Simulation summary

formula & space group & case & theory & ΔE$_f$ [eV/atom] \\
\hline
K$_2$NaGdF$_6$ & Fm-3m & - & r2SCAN & -3.5 \\
MnNbBr$_4$ & P6$_3$mc & - & r²SCAN+U+rVV10 & -0.9 \\
WReB$_8$ & Pmmm & - & r2SCAN & -0.1 \\
Li2ZnSiO4 & I-4 & - & r²SCAN+U & -2.6 \\
Zr2Ni12P7 & P-6 & - & r2SCAN & -0.8 \\
cesium hexabromoselenate & Fm-3m & - & rev-vdW-DF2 & -1.0 \\
TlAuTe$_2$ & P2/m & - & r2SCAN & -0.2 \\
Lu2HfO5 & Cmcm & - & r2SCAN & -3.8 \\
Zr$_2$Ir$_2$Sn & P4/mbm & - & r2SCAN & -0.8 \\
CdNpF$_6$ & P2$_1$/m & - & r2SCAN & -3.4 \\
NaLiTeO$_4$ & P2/m & - & r²SCAN+rVV10 & -1.6 \\
LiBeN & Pnma & - & r²SCAN+rVV10 & -1.0 \\
CrNpO$_6$ & P4$_2$/m & - & r²SCAN+U & -2.3 \\
potassium dichloroargentate & P6$_3$mc & - & r²SCAN+rVV10 & -1.4 \\
Te$_2$S$_3$ & Pnma & - & r²SCAN+rVV10 & 0.1 \\
CuNi$_2$Pd$_3$Te$_4$ & Cm & spin polarisation off & r2SCAN & -0.2 \\